We ran HSE12 on La<sub>2</sub>GeS<sub>5</sub> (100) in Pbam (11.6 Å slab) (remark: doubtful: it includes the strain energy of another functional's geometry) and found that its surface energy per unit area is 0.46 J/m².
We ran r2SCAN+SOC on the (11-20) surface of Zr2PtPdGa2 in P-6m2 (11.2 Å film) (remark: doubtful: it includes the strain energy of another functional's geometry) and found that its surface energy per unit area is 1.88 J/m².
We ran r²SCAN on Zr<sub>2</sub>Ni<sub>7</sub> (001) in C2/m (11.9 Å slab) and found that its surface energy per unit area is 2.35 J/m².
When Mg<sub>2</sub>Zn<sub>3</sub>Ga<sub>4</sub> (110) in Fmmm (8.8 Å slab) is calculated with HISS (remark: doubtful: it includes the strain energy of another functional's geometry), the surface energy per unit area is 0.66 J/m².
When the (100) surface of AlGa2N3 in Cmc21 (14.2 Å film) is calculated with GGA-PBEsol, the surface energy per unit area is 1.90 J/m².
We ran r²SCAN on the (001) surface of Au3Ga2Al in Pmmn (5.2 Å film) and found that its surface energy per unit area is 0.63 J/m².
When Al<sub>3</sub>AsSb<sub>2</sub> (10-10) in P6<sub>3</sub>mc (3.7 Å slab) is calculated with PET-MAD-S 1.6 (machine-learned potential), the surface energy per unit area is 0.49 J/m².
We ran PET-OMAD-S (machine-learned potential) on tellurium (0001) in P3<sub>1</sub>21 (4.0 Å slab) and found that its surface energy per unit area is 0.55 J/m².
We ran GGA-PBEsol on Mg<sub>5</sub>YAg<sub>6</sub> (001) in P2/m (7.1 Å slab) and found that its surface energy per unit area is 0.95 J/m².
When NpS<sub>2</sub> (001) in P4/nmm (14.9 Å slab) is calculated with r²SCAN, the surface energy per unit area is 0.55 J/m².
We ran SevenNet-0 (machine-learned potential) on NbMo<sub>2</sub>Al<sub>8</sub> (100) in C2/m (4.5 Å slab) and found that its surface energy per unit area is 1.59 J/m².
We ran r²SCAN on Ti<sub>3</sub>Ga (111) in Pm-3m (13.7 Å slab) and found that its surface energy per unit area is 2.01 J/m².
We ran HISS+SOC on In<sub>2</sub>PSb (010) in Cm (4.4 Å slab) (remark: doubtful: it includes the strain energy of another functional's geometry) and found that its surface energy per unit area is 0.45 J/m².
When ZrRh<sub>5</sub>In<sub>4</sub> (110) in P4/mmm (4.6 Å slab) is calculated with PET-OMAD-S (machine-learned potential), the surface energy per unit area is 1.25 J/m².
We ran r²SCAN on the (11-20) surface of BaNiF6 in R-3m (3.7 Å film) and found that its surface energy per unit area is 0.33 J/m².
When the (0001) surface of Ir2In3 in P-3m1 (5.5 Å film) is calculated with MACE-MPA-0 (machine-learned potential), the surface energy per unit area is 0.95 J/m².